Simulation summary

Th2S2SeH2 (space group R-3m), sheet, 3 layers by optB86b-vdW -> CBM depth below vacuum 4.6 eV
tetragonal V2WRh (space group P4/mmm, No. 123), (110) surface, 8.6 Å film by DFT (PBEsol) -> mean density of states in a window of roughly ±0.2 eV centred on EF 1.015 states/eV per atom